Calculated properties

r²SCAN+U run on Pb₄Mn₃AlO₄(BO₃)₄ (space group P1̄) finished: ΔE_f = -2.25 eV per atom
r²SCAN run on GdPaIr4 (space group F-43m) finished: calculated E_g = 0.00 eV